## Ag₆Ba₅ (Cmmm)
r2SCAN meta-GGA results
r2SCAN square-wire resistivity ρ (w = 8 nm, T = 300 K, any SOC correction included): 44.5 μΩ cm
electron momentum relaxation time at 300 K (Drude model): 14.9 fs
phonon-limited resistivity at 77 K from the Ziman formula (r2SCAN, including any spin-orbit correction): 9.86 μΩ cm
ħω_p (r²SCAN): 2.77 eV
temperature coefficient of the phonon-limited resistivity at 300 K (r2SCAN, with any spin-orbit correction): 0.339 % per K
r2SCAN electrical resistivity anisotropy ratio (max/min, including any SOC correction): 2.22

## ScZr2N2 (Immm)
r2SCAN meta-GGA results
r2SCAN square-wire resistivity ρ (w = 8 nm, T = 300 K, any SOC correction included): 38.9 μΩ cm
Drude relaxation time at 300 K (r2SCAN, with any spin-orbit correction): 6.6 fs
phonon-limited resistivity at 77 K from the Ziman formula (r2SCAN, including any spin-orbit correction): 3.40 μΩ cm
ħω_p (r2SCAN, incl. any SOC correction): 4.33 eV
temperature coefficient of the phonon-limited resistivity at 300 K (r2SCAN, with any spin-orbit correction): 0.428 % per K
ratio of the largest to the smallest principal resistivity: 1.63

## alpha-ZrSi (Pnma)
r2SCAN meta-GGA results
r2SCAN square-wire resistivity ρ (w = 8 nm, T = 300 K, any SOC correction included): 54.6 μΩ cm
Drude relaxation time at 300 K (r2SCAN, with any spin-orbit correction): 30.5 fs
phonon-limited resistivity at 77 K from the Ziman formula (r2SCAN, including any spin-orbit correction): 1.94 μΩ cm
ħω_p (r2SCAN, incl. any SOC correction): 2.85 eV
temperature coefficient of the phonon-limited resistivity at 300 K: 0.402 % per K
r2SCAN electrical resistivity anisotropy ratio (max/min, including any SOC correction): 1.07

## ScCuCd2 (I4/mmm)
r2SCAN meta-GGA results
r2SCAN square-wire resistivity ρ (w = 8 nm, T = 300 K, any SOC correction included): 30.3 μΩ cm
Drude relaxation time at 300 K (r2SCAN, with any spin-orbit correction): 7.7 fs
phonon-limited resistivity at 77 K from the Ziman formula (r2SCAN, including any spin-orbit correction): 5.11 μΩ cm
ħω_p (r2SCAN, incl. any SOC correction): 5.02 eV
temperature coefficient of the phonon-limited resistivity at 300 K: 0.347 % per K
r2SCAN electrical resistivity anisotropy ratio (max/min, including any SOC correction): 1.28

## Ca2Zn7Ga (Amm2), spin-orbit: if heavy
r2SCAN meta-GGA results
r2SCAN square-wire resistivity ρ (w = 8 nm, T = 300 K, any SOC correction included): 35.7 μΩ cm

## BaAg (Pnma)
r2SCAN meta-GGA results
r2SCAN square-wire resistivity ρ (w = 8 nm, T = 300 K, any SOC correction included): 64.7 μΩ cm
Drude relaxation time at 300 K (r2SCAN, with any spin-orbit correction): 14.2 fs
phonon-limited resistivity at 77 K from the Ziman formula (r2SCAN, including any spin-orbit correction): 12.01 μΩ cm
ħω_p (r2SCAN, incl. any SOC correction): 2.58 eV
temperature coefficient of the phonon-limited resistivity at 300 K (r2SCAN, with any spin-orbit correction): 0.338 % per K
ratio of the largest to the smallest principal resistivity: 1.46

## MgSc₂Ge₂ (P4/mbm)
r2SCAN meta-GGA results
r2SCAN square-wire resistivity ρ (w = 8 nm, T = 300 K, any SOC correction included): 37.1 μΩ cm
Drude relaxation time at 300 K (r2SCAN, with any spin-orbit correction): 21.4 fs
phonon-limited electrical resistivity at 77 K from the Ziman formula: 3.62 μΩ cm
ħω_p (r2SCAN, incl. any SOC correction): 2.75 eV
temperature coefficient of the phonon-limited resistivity at 300 K (r2SCAN, with any spin-orbit correction): 0.378 % per K
r2SCAN electrical resistivity anisotropy ratio (max/min, including any SOC correction): 1.66

## B1 ScAs
r2SCAN meta-GGA results
r2SCAN square-wire resistivity ρ (w = 8 nm, T = 300 K, any SOC correction included): 69.1 μΩ cm
Drude relaxation time at 300 K (r2SCAN, with any spin-orbit correction): 39.6 fs
phonon-limited resistivity at 77 K from the Ziman formula (r2SCAN, including any spin-orbit correction): 1.77 μΩ cm
ħω_p (r2SCAN, incl. any SOC correction): 2.59 eV
temperature coefficient of the phonon-limited resistivity at 300 K (r2SCAN, with any spin-orbit correction): 0.391 % per K
r2SCAN electrical resistivity anisotropy ratio (max/min, including any SOC correction): 1.00

## Rh₂ScCa (P4/mmm)
r2SCAN meta-GGA results
r2SCAN square-wire resistivity ρ (w = 8 nm, T = 300 K, any SOC correction included): 10.6 μΩ cm
Drude relaxation time at 300 K (r2SCAN, with any spin-orbit correction): 41.9 fs
phonon-limited resistivity at 77 K from the Ziman formula (r2SCAN, including any spin-orbit correction): 0.57 μΩ cm
ħω_p (r2SCAN, incl. any SOC correction): 5.80 eV
temperature coefficient of the phonon-limited resistivity at 300 K (r2SCAN, with any spin-orbit correction): 0.360 % per K
ratio of the largest to the smallest principal resistivity: 1.09

## NbSmB₄ (P6/mmm)
r2SCAN meta-GGA results
r2SCAN square-wire resistivity ρ (w = 8 nm, T = 300 K, any SOC correction included): 23.4 μΩ cm
Drude relaxation time at 300 K (r2SCAN, with any spin-orbit correction): 30.4 fs
phonon-limited resistivity at 77 K from the Ziman formula (r2SCAN, including any spin-orbit correction): 0.63 μΩ cm
ħω_p (r2SCAN, incl. any SOC correction): 4.39 eV
temperature coefficient of the phonon-limited resistivity at 300 K (r2SCAN, with any spin-orbit correction): 0.489 % per K
ratio of the largest to the smallest principal resistivity: 1.96

## Ca2Rh2Al (Immm)
r2SCAN meta-GGA results
r2SCAN square-wire resistivity ρ (w = 8 nm, T = 300 K, any SOC correction included): 17.0 μΩ cm
Drude relaxation time at 300 K (r2SCAN, with any spin-orbit correction): 16.4 fs
phonon-limited resistivity at 77 K from the Ziman formula (r2SCAN, including any spin-orbit correction): 2.24 μΩ cm
ħω_p (r2SCAN, incl. any SOC correction): 4.86 eV
temperature coefficient of the phonon-limited resistivity at 300 K (r2SCAN, with any spin-orbit correction): 0.357 % per K
r2SCAN electrical resistivity anisotropy ratio (max/min, including any SOC correction): 2.67

## ZnCaSr (P4/nmm)
r2SCAN meta-GGA results
r2SCAN square-wire resistivity ρ (w = 8 nm, T = 300 K, any SOC correction included): 32.9 μΩ cm
Drude relaxation time at 300 K (r2SCAN, with any spin-orbit correction): 12.2 fs
phonon-limited resistivity at 77 K from the Ziman formula (r2SCAN, including any spin-orbit correction): 5.29 μΩ cm
ħω_p (r2SCAN, incl. any SOC correction): 3.96 eV
temperature coefficient of the phonon-limited resistivity at 300 K (r2SCAN, with any spin-orbit correction): 0.345 % per K
ratio of the largest to the smallest principal resistivity: 1.06

## Y₅P₄Se (Immm)
r2SCAN meta-GGA results
r2SCAN square-wire resistivity ρ (w = 8 nm, T = 300 K, any SOC correction included): 34.7 μΩ cm
Drude relaxation time at 300 K (r2SCAN, with any spin-orbit correction): 23.9 fs
phonon-limited resistivity at 77 K from the Ziman formula (r2SCAN, including any spin-orbit correction): 1.93 μΩ cm
ħω_p (r2SCAN, incl. any SOC correction): 3.40 eV
temperature coefficient of the phonon-limited resistivity at 300 K (r2SCAN, with any spin-orbit correction): 0.389 % per K
ratio of the largest to the smallest principal resistivity: 1.61

## ZrNi4P2 (P42/mnm)
r2SCAN meta-GGA results
r2SCAN square-wire resistivity ρ (w = 8 nm, T = 300 K, any SOC correction included): 48.8 μΩ cm
Drude relaxation time at 300 K (r2SCAN, with any spin-orbit correction): 10.1 fs
phonon-limited resistivity at 77 K from the Ziman formula (r2SCAN, including any spin-orbit correction): 5.14 μΩ cm
ħω_p (r2SCAN, incl. any SOC correction): 3.35 eV
temperature coefficient of the phonon-limited resistivity at 300 K (r2SCAN, with any spin-orbit correction): 0.384 % per K
ratio of the largest to the smallest principal resistivity: 1.27

## G-phase Ni₁₆Mg₆Ge₇
r2SCAN meta-GGA results
r2SCAN square-wire resistivity ρ (w = 8 nm, T = 300 K, any SOC correction included): 86.2 μΩ cm
Drude relaxation time at 300 K (r2SCAN, with any spin-orbit correction): 13.2 fs
phonon-limited resistivity at 77 K from the Ziman formula (r2SCAN, including any spin-orbit correction): 8.93 μΩ cm
ħω_p (r2SCAN, incl. any SOC correction): 2.42 eV
temperature coefficient of the phonon-limited resistivity at 300 K: 0.368 % per K
r2SCAN electrical resistivity anisotropy ratio (max/min, including any SOC correction): 1.00

## Ni₅CaSi₂ (Immm)
r2SCAN meta-GGA results
r2SCAN square-wire resistivity ρ (w = 8 nm, T = 300 K, any SOC correction included): 17.3 μΩ cm
Drude relaxation time at 300 K (r2SCAN, with any spin-orbit correction): 17.2 fs
phonon-limited resistivity at 77 K from the Ziman formula (r2SCAN, including any spin-orbit correction): 2.69 μΩ cm
ħω_p (r²SCAN): 3.87 eV
temperature coefficient of the phonon-limited resistivity at 300 K (r2SCAN, with any spin-orbit correction): 0.377 % per K
r2SCAN electrical resistivity anisotropy ratio (max/min, including any SOC correction): 3.55

## GaY₂As (Cmcm)
r2SCAN meta-GGA results
r2SCAN square-wire resistivity ρ (w = 8 nm, T = 300 K, any SOC correction included): 49.2 μΩ cm
Drude relaxation time at 300 K (r2SCAN, with any spin-orbit correction): 16.4 fs
phonon-limited resistivity at 77 K from the Ziman formula (r2SCAN, including any spin-orbit correction): 6.23 μΩ cm
ħω_p (r2SCAN, incl. any SOC correction): 2.77 eV
temperature coefficient of the phonon-limited resistivity at 300 K (r2SCAN, with any spin-orbit correction): 0.359 % per K
r2SCAN electrical resistivity anisotropy ratio (max/min, including any SOC correction): 6.63

## Al₂Sc₅O₂ (Imma)
r2SCAN meta-GGA results
r2SCAN square-wire resistivity ρ (w = 8 nm, T = 300 K, any SOC correction included): 95.9 μΩ cm
Drude relaxation time at 300 K (r2SCAN, with any spin-orbit correction): 13.3 fs
phonon-limited resistivity at 77 K from the Ziman formula (r2SCAN, including any spin-orbit correction): 16.05 μΩ cm
ħω_p (r2SCAN, incl. any SOC correction): 1.79 eV
temperature coefficient of the phonon-limited resistivity at 300 K: 0.382 % per K
r2SCAN electrical resistivity anisotropy ratio (max/min, including any SOC correction): 3.65

## Nb2Zn3Al (P63/mmc), spin-orbit: if heavy
r2SCAN meta-GGA results
r2SCAN square-wire resistivity ρ (w = 8 nm, T = 300 K, any SOC correction included): 24.5 μΩ cm

## Sc₃SiS₂ (Immm)
r2SCAN meta-GGA results
r2SCAN square-wire resistivity ρ (w = 8 nm, T = 300 K, any SOC correction included): 28.2 μΩ cm
Drude relaxation time at 300 K (r2SCAN, with any spin-orbit correction): 16.2 fs
phonon-limited resistivity at 77 K from the Ziman formula (r2SCAN, including any spin-orbit correction): 1.55 μΩ cm
ħω_p (r2SCAN, incl. any SOC correction): 4.18 eV
temperature coefficient of the phonon-limited resistivity at 300 K (r2SCAN, with any spin-orbit correction): 0.401 % per K
ratio of the largest to the smallest principal resistivity: 1.20

## Ti₅ZnN₆ (C2/m)
r2SCAN meta-GGA results
r2SCAN square-wire resistivity ρ (w = 8 nm, T = 300 K, any SOC correction included): 43.7 μΩ cm
Drude relaxation time at 300 K (r2SCAN, with any spin-orbit correction): 5.5 fs
phonon-limited resistivity at 77 K from the Ziman formula (r2SCAN, including any spin-orbit correction): 3.20 μΩ cm
ħω_p (r2SCAN, incl. any SOC correction): 4.88 eV
temperature coefficient of the phonon-limited resistivity at 300 K (r2SCAN, with any spin-orbit correction): 0.436 % per K
ratio of the largest to the smallest principal resistivity: 2.15

## Cd₇Rb₃ (Cmmm)
r2SCAN meta-GGA results
r2SCAN square-wire resistivity ρ (w = 8 nm, T = 300 K, any SOC correction included): 108.5 μΩ cm
Drude relaxation time at 300 K (r2SCAN, with any spin-orbit correction): 4.3 fs
phonon-limited resistivity at 77 K from the Ziman formula (r2SCAN, including any spin-orbit correction): 28.55 μΩ cm
ħω_p (r2SCAN, incl. any SOC correction): 3.11 eV
temperature coefficient of the phonon-limited resistivity at 300 K (r2SCAN, with any spin-orbit correction): 0.337 % per K
ratio of the largest to the smallest principal resistivity: 2.42

## Zr₃Sc₅N₈ (R3̄m)
r2SCAN meta-GGA results
r2SCAN square-wire resistivity ρ (w = 8 nm, T = 300 K, any SOC correction included): 28.5 μΩ cm
Drude relaxation time at 300 K (r2SCAN, with any spin-orbit correction): 12.1 fs
phonon-limited resistivity at 77 K from the Ziman formula (r2SCAN, including any spin-orbit correction): 0.51 μΩ cm
ħω_p (r2SCAN, incl. any SOC correction): 5.86 eV
temperature coefficient of the phonon-limited resistivity at 300 K: 0.500 % per K
r2SCAN electrical resistivity anisotropy ratio (max/min, including any SOC correction): 1.01

## MgLa₃O (Pm3̄m)
r2SCAN meta-GGA results
r2SCAN square-wire resistivity ρ (w = 8 nm, T = 300 K, any SOC correction included): 34.8 μΩ cm
Drude relaxation time at 300 K (r2SCAN, with any spin-orbit correction): 9.8 fs
phonon-limited resistivity at 77 K from the Ziman formula (r2SCAN, including any spin-orbit correction): 5.02 μΩ cm
ħω_p (r2SCAN, incl. any SOC correction): 4.38 eV
temperature coefficient of the phonon-limited resistivity at 300 K (r2SCAN, with any spin-orbit correction): 0.352 % per K
r2SCAN electrical resistivity anisotropy ratio (max/min, including any SOC correction): 1.00

## Sc₈N₅ (R3̄m), spin-orbit: if heavy
r2SCAN meta-GGA results
r2SCAN square-wire resistivity ρ (w = 8 nm, T = 300 K, any SOC correction included): 33.9 μΩ cm

## Mo₃Nb (Fm3̄m)
r2SCAN meta-GGA results
r2SCAN square-wire resistivity ρ (w = 8 nm, T = 300 K, any SOC correction included): 15.8 μΩ cm
Drude relaxation time at 300 K (r2SCAN, with any spin-orbit correction): 14.3 fs
phonon-limited electrical resistivity at 77 K from the Ziman formula: 0.59 μΩ cm
ħω_p (r2SCAN, incl. any SOC correction): 7.75 eV
temperature coefficient of the phonon-limited resistivity at 300 K (r2SCAN, with any spin-orbit correction): 0.384 % per K
r2SCAN electrical resistivity anisotropy ratio (max/min, including any SOC correction): 1.00

## MgTi4N5 (I4/m)
r2SCAN meta-GGA results
r2SCAN square-wire resistivity ρ (w = 8 nm, T = 300 K, any SOC correction included): 21.0 μΩ cm
Drude relaxation time at 300 K (r2SCAN, with any spin-orbit correction): 7.8 fs
phonon-limited resistivity at 77 K from the Ziman formula (r2SCAN, including any spin-orbit correction): 1.50 μΩ cm
ħω_p (r2SCAN, incl. any SOC correction): 5.09 eV
temperature coefficient of the phonon-limited resistivity at 300 K: 0.458 % per K
r2SCAN electrical resistivity anisotropy ratio (max/min, including any SOC correction): 1.93

## Ni₂LaSi₂ (I4/mmm)
r2SCAN meta-GGA results
r2SCAN square-wire resistivity ρ (w = 8 nm, T = 300 K, any SOC correction included): 26.8 μΩ cm
Drude relaxation time at 300 K (r2SCAN, with any spin-orbit correction): 8.6 fs
phonon-limited resistivity at 77 K from the Ziman formula (r2SCAN, including any spin-orbit correction): 4.40 μΩ cm
ħω_p (r2SCAN, incl. any SOC correction): 4.64 eV
temperature coefficient of the phonon-limited resistivity at 300 K (r2SCAN, with any spin-orbit correction): 0.363 % per K
r2SCAN electrical resistivity anisotropy ratio (max/min, including any SOC correction): 1.72

## In₅MgS₈ (F4̄3m)
r2SCAN meta-GGA results
r2SCAN square-wire resistivity ρ (w = 8 nm, T = 300 K, any SOC correction included): 132.1 μΩ cm
electron momentum relaxation time at 300 K (Drude model): 6.41 fs
phonon-limited resistivity at 77 K from the Ziman formula (r2SCAN, including any spin-orbit correction): 15.06 μΩ cm
ħω_p (r²SCAN): 2.80 eV
temperature coefficient of the phonon-limited resistivity at 300 K (r2SCAN, with any spin-orbit correction): 0.368 % per K
r2SCAN electrical resistivity anisotropy ratio (max/min, including any SOC correction): 1.00

## Nb₅Si₃B (P6₃/mcm)
r2SCAN meta-GGA results
r2SCAN square-wire resistivity ρ (w = 8 nm, T = 300 K, any SOC correction included): 51.2 μΩ cm
Drude relaxation time at 300 K (r2SCAN, with any spin-orbit correction): 9.7 fs
phonon-limited resistivity at 77 K from the Ziman formula (r2SCAN, including any spin-orbit correction): 4.22 μΩ cm
ħω_p (r2SCAN, incl. any SOC correction): 3.56 eV
temperature coefficient of the phonon-limited resistivity at 300 K (r2SCAN, with any spin-orbit correction): 0.401 % per K
ratio of the largest to the smallest principal resistivity: 1.23

## Rh₆ScGe₄ (P6̄m2)
r2SCAN meta-GGA results
r2SCAN square-wire resistivity ρ (w = 8 nm, T = 300 K, any SOC correction included): 48.5 μΩ cm
Drude relaxation time at 300 K (r2SCAN, with any spin-orbit correction): 13.8 fs
phonon-limited resistivity at 77 K from the Ziman formula (r2SCAN, including any spin-orbit correction): 6.85 μΩ cm
ħω_p (r2SCAN, incl. any SOC correction): 2.98 eV
temperature coefficient of the phonon-limited resistivity at 300 K (r2SCAN, with any spin-orbit correction): 0.357 % per K
ratio of the largest to the smallest principal resistivity: 1.76

## Ni₆NbZr (P6̄m2)
r2SCAN meta-GGA results
r2SCAN square-wire resistivity ρ (w = 8 nm, T = 300 K, any SOC correction included): 43.4 μΩ cm
Drude relaxation time at 300 K (r2SCAN, with any spin-orbit correction): 16.8 fs
phonon-limited resistivity at 77 K from the Ziman formula (r2SCAN, including any spin-orbit correction): 4.22 μΩ cm
ħω_p (r2SCAN, incl. any SOC correction): 2.96 eV
temperature coefficient of the phonon-limited resistivity at 300 K: 0.374 % per K
r2SCAN electrical resistivity anisotropy ratio (max/min, including any SOC correction): 1.48